First-principles data

* AlGaIn₂O₆ [R3, No. 146], V(In) (q = 0) (site 2 of 2), calculated in a cell of 40 atoms: DFT-PBE average outward displacement of the defect's nearest neighbors 0.147 Å, greatest distance moved by any host atom 0.213 Å
* TiSi [Cmmm], (100) surface, 9.0 Å film: DFT-PBEsol density of states within about 0.2 eV of the Fermi energy 0.781 states/eV per atom
* VNbTa₄N₆ [P-6, No. 174]: PET-OMAD-S (machine-learned potential) cell volume per atom 10.9 Å3/atom
* Ge₃C [P6₃mc, No. 186]: DFT-PBE theoretical electronic band gap 0.00 eV